Simulation summary

| crystal | symmetry | system | functional | remark | result |
|---|---|---|---|---|---|
| aqueous cleavage of the Si-Si bond of SiH2-SiH2 in the ring SiH2(SiH2)3 (a cluster model of amorphous silicon) by F⁻ | - | microsolvated by 3 extra waters, 1 mol/L etchant, associative route | ωB97M-V/C-PCM//B3LYP-D4 | this method missed its lab check | free energy of the H-transfer transition state TS4 relative to the isolated reactants at 25 °C 43.3 kJ mol⁻¹; G_rel of the product complex (25 °C, reference: infinitely separated reactants) -84.9 kJ mol⁻¹ |
| Σ7 (41-50) twin boundary in WC-type MoP | - | - | r2SCAN | not checked against measurements | work of separation (W_sep) 3.85 J/m^2 |
| a free-standing (011) film of 8 cation layers cut from polar orthorhombic (Pca21) Hf0.5Zr0.5O2 | - | polar axis c, Hf and Zr in alternate planes, with 1 H2O taken up on each face and 1 × (H⁺ taken off on the positive face and H⁺ added on the negative face) per 37 Å² cell | r2SCAN+rVV10 | not checked against measurements | average bond length of 2-fold coordinated O at the positive polar surface 1.99 Å; mean Bader charge of 2-coordinate oxygen at the positively polarised face -1.25 e; average bond length of 3-fold coordinated O at the positive polar surface 2.10 Å; mean Bader charge of 3-coordinate oxygen at the positively polarised face -1.30 e; d_avg(OH–cation) for 1-coordinate OH at the positive polar surface 1.93 Å; mean Bader charge on OH bonded to 1 cation at the positive polar face -0.63 e |
| gaseous RhHCl2 | - | name: dichlorohydridorhodium | ωB97M-V//ωB97X-D3(BJ) | - | Rh 4d AO contribution to the excess-electron MO (optimized anion) 77 %; Cl 3p AO contribution to the excess-electron MO (optimized anion) 13 %; Rh 5s AO contribution to the excess-electron MO (optimized anion) 8 %; rms radius of the added electron's orbital at the anion equilibrium geometry 1.4 Å |
| β-Ga2O3 | C2/m | Ti on Ga's site, octahedral Ga site, charge +1 | r2SCAN | - | on-site force constant of Ti along the softest direction 19.1 eV/Å²; intermediate principal on-site spring constant k_mid of titanium 22.5 eV/Å²; on-site force constant of Ti along the stiffest direction 26.0 eV/Å² |
| subsurface O interstitial at the Al-terminated θ-CuAl₂(001) surface | - | 9.6 O/nm² adlayer (7 per cell), weakest-bound atom placed in its most stable position 2.15 to 5 Å beneath the surface, all others adsorbed | rev-vdW-DF2 | the layer reconstructs the surface, and other reconstructions may be lower; a whole plane shifted sideways, so it may depend on the slab's size | Δz of O from the topmost clean-surface atoms (positive outward) -3.62 Å; distance between O and the closest Al atom 1.87 Å; d(O–O) to the nearest other atom of the adlayer 4.74 Å; Bader charge on O -1.83 e |
| F⁻ + IrO₂F⁺ ion-pair channel of gas-phase IrO₂F₂ under electron impact | - | - | CCSD(T)//ωB97X-D3(BJ) | not checked against measurements; some of this molecule's thresholds have a large triples correction; spin-contaminated | thermochemical onset at 0 K 9.53 eV |
| amorphous indium gallium oxide with an atomic In:Ga ratio of 1:5 | - | Ga atom (bonded to 5 O; 2.83 Å from the defect) at interstitial H (charge -1; as a hydroxyl; nearest metals Ga at 2.6 Å, Ga at 2.6 Å, Ga at 2.7 Å, Ga at 2.8 Å and Ga at 2.8 Å) | LAK on r2SCAN geometries | such values missed their lab check; a learned potential made the glass; metals trap two of the electrons, and in HSE06 such forms are almost never as stable as charge +1; includes a lasting rearrangement of the glass | nuclear quadrupole coupling constant C_Q of ⁷¹Ga 9.8 MHz |
| gaseous W(OMe)2⁻ | - | quartet, anion of: dimethoxotungsten | PBE0-D3(BJ)//ωB97X-D3(BJ) | the ion is at best metastable | electronic energy of the doublet relative to the quartet 0.23 eV |
| 4H-carborundum | P6₃mc | interstitial H adjacent to C-site P, 4H polytype, charge +1, spin 1/2, on the hexagonal site of C, about Cs symmetry, nucleus: C with 4 Si at 1.86 to 1.90 Å, 4.8 Å from the atom with the most spin | r2SCAN on HSE06 geometries | this charge is never the stable one; in a test radical the isotropic part was over 25% off the all-electron value | A_iso(¹³C) 15.7 MHz; b(¹³C) (where A∥ = a + 2b) 2.89 MHz |
| bare Ag(100) following chlorine adsorption, 18.1 × 10¹⁴ cm⁻² Cl added | - | surface unit cell of 1.33 nm² | r2SCAN+rVV10 | a rebuilt layer, which a real surface needn't reach | avg. Bader charge of added Cl (bonded to 5 Ag, ≥1 of them > 0.6 Å above it) -0.52 e; mean bond length d_Cl–Ag of an added Cl atom bound to 5 Ag with at least one of them over 0.6 Å higher than itself 2.705 Å |
| the gas-phase reaction MoOBr4 + NH3 → MoOBr3(NH2) + HBr | - | - | r2SCAN-D4//ωB97M-V | not checked against measurements; the saddle lies below the separated products; the program warned about an electronic state; the barrier from the reactants' complex may be much higher | enthalpy of activation at 298 K (one step, relative to separated reactants) 22.9 kJ mol⁻¹ |
| a bilayer of α-In2Se3 (fourfold side up) on α-In2Se3 (fourfold side down) sliding from AbBcA BaCcB to AbBcA CbAaC stacking | - | at -1% biaxial strain, sites lettered from the bottom, anions in capitals | rev-vdW-DF2 | not checked against measurements; a layer's own planes slip at some shifts, so it may keep its form only by symmetry; sensitive to the choice of valence shells; a change to the β form may be easier than sliding | energy barrier for interlayer sliding 22.20 meV per unit cell; area-normalized sliding barrier 1.589 meV/Å^2 |
| polar orthorhombic (Pca21) ZrO2 with Y on 18.8% of the cation sites and compensating vacancies on 4.69% of the O sites | - | stress-free, one quasi-random Zr26Y6O61 cell | r2SCAN+rVV10 | the polar phase is strongly distorted; a more distorted form of the stress-free polar phase is lower | mean net Bader charge of Y 2.24 e; mean net Bader charge of Zr 2.68 e; mean net Bader charge of O -1.36 e |
| Lu-substituted wurtzite AlN (8.33% cation-site substitution) | - | (0001) thin film, in-plane biaxial strain -2%, one Al₄₄Lu₄N₄₈ quasirandom supercell, homogeneous ferroelectric switching along the path through the planar h-BN-like configuration | PBEsol | the same calculation in r2SCAN+rVV10 missed its lab check; real films switch at far lower fields | theoretical intrinsic coercivity from the steepest slope of the polarization-reversal path, forward 41.3 MV/cm; intrinsic coercive field for backward switching, from the steepest slope of the energy path 41.3 MV/cm |
| otherwise clean Si0.75Ge0.25(001)-2×1, strained to the lattice of Si (−1.0%) | - | reaction Cl* + H* → HCl(g) (recombinative desorption) at the two atoms of one dimer (Ge-Cl and Ge-H), 2.36 nm² cell | HSE06-D3(BJ)//r2SCAN+rVV10 | r2SCAN+rVV10 missed its lab check on barriers; one random arrangement of the alloy | energy barrier 1.66 eV; ΔE‡_rev (adsorbed products) 0.11 eV; overall reaction barrier, maximum energy rise from any state to a subsequent state, including product desorption 1.89 eV |
| bare TiN(100) | - | reaction Hf(OiPr)4 → C12H27HfO4* + H* (by C-H scission, with the H going to the surface's N; Hf(OiPr)4 = tetraisopropoxohafnium), 1.78 nm² cell, gas at 10 Pa | transition-state theory on optB88-vdW//r2SCAN+rVV10 | r2SCAN+rVV10 missed its lab check on sticking probabilities | log10 k_fwd (k_fwd in s⁻¹, adsorbed reactant) at 250 °C 0.5 |
| α-cristobalite SiO₂ (101) with silanol number α_OH = 4.9 nm⁻² (single silanols) | - | Cl atom (bonded to Ge; accepting an H bond from O; one of 2 alike) of intact adsorbed GeCl2, θ = 0.61 nm⁻² | r2SCAN ΔSCF on r2SCAN+rVV10 geometries | not checked against measurements | Cl 2p3/2 CLS vs. Ge-bonded Cl in gas-phase GeCl₂ -1.06 eV; initial-state part of BE(Cl 2p3/2) − BE(2p3/2 of Ge-bonded Cl in GeCl₂ gas) -0.33 eV; Cl 2p3/2 final-state shift (screening part only) vs. Ge-bonded Cl in GeCl₂(g) -0.73 eV |
| amorphous indium zinc oxide with an atomic In:Zn ratio of 5:1 | - | In atom (bonded to 6 O at 2.17 to 2.29 Å), quenched sample no. 2, free of defects | r2SCAN | such values missed their lab check, which had only other elements; a learned potential made the glass | C_Q (e²qQ/h) of ¹¹⁵In -138 MHz; EFG asymmetry parameter η 0.78 |
| Al₂Ca | Fd3̄m | Al_Ca-V_Ca pair | PBEsol | not checked against measurements | binding energy (positive means attraction) for Ca vacancy and Al on Ca's site 0.01 eV |
| hydrogenated a-SiC containing 42 atom % H (Si₄₀C₄₄H₆₀ supercell) | - | reaction Si-H + HCl → Si-Cl + H2 of one molecule with one Si-H bond, for one representative 1.48 Å bond, attacked Si with Si–H 1.48 Å and Si–C 1.92, 1.93 and 2.03 Å, leaving H bonded to 1 Si | transition-state theory on r2SCAN+rVV10 | not checked against measurements; the glass is a bond-switching model; may be several orders of magnitude too high; no tunnelling or back reaction | lg k at 25 °C (rate constant k in s⁻¹, reactant molecule already beside the bond) -11.9; log10 of the reaction rate per bond in s⁻¹ at 25 °C, in equilibrium with the gas at 1 bar -24.2 |
| adsorbate-free Mo (110) facet | - | surface Mo atom (bonded to 10 Mo, and to 2 Cl of the adsorbate; 0.1 Å above the adsorbate-free surface's top heavy atom) beside the adsorbed product of the step MoCl3* → MoCl2* + Cl* (earlier: MoCl5 dissociates at its bond to Cl, then the fragment gives Cl to the face), θ = 0.89 nm⁻² | PBEsol ΔSCF on r2SCAN+rVV10 geometries | its lab check passed, but had no case like this; the product may have lower forms | E_B(Mo 3d5/2) (E_F = 0, calibrated to one experimental line) 227.83 eV; binding energy offset of the molybdenum 3d5/2 photoemission peak from the substrate's own peak -0.07 eV |
| isolated neutral Li–Zn atom pair | - | lowest-energy state found, zero impact parameter, as a function of c.m. collision energy | scalar-relativistic ωB97M-V | not checked against measurements | minimum interatomic separation R_min in a collision at 1000 eV 0.2661 Å; minimum interatomic separation R_min in a collision at 3000 eV 0.1576 Å |
| elemental silicon | - | substitutional In adjacent to substitutional Ga, charge -1, spin 1/2, about C3v symmetry, nucleus: In with 3 Si at 2.52 Å and 1 Ga at 2.68 Å, part of the defect, 2.68 Å from the atom with the most spin | DD-PBE0 on HSE06 geometries | the isotropic part lacks core polarization | A_iso(¹¹⁵In) 87.0 MHz; ¹¹⁵In dipolar hyperfine coupling T (A∥ = A_iso + 2T) 122 MHz |